Calculated properties

[r2SCAN+rVV10] α-quartz SiO₂(0001) with a surface F density of 9.7 nm⁻², etch step (*O)2SiF2 + HF(g) + HF(g) → (*O)SiF3 + *OH + HF(g) (HF breaking the Si-O back bond, with a second HF as the proton's relay), 1.44 nm² surface cell (remark: not checked against measurements): E(slab with both reactants co-adsorbed) − E(slab) − ΣE(isolated molecules) = -0.64 eV, reaction energy ΔEr (free reactants → free products) = -0.11 eV, reaction energy from separated reactants to separated products at the most favorable site found = -0.44 eV, ΔE (separated reactants → adsorbed products) = -0.47 eV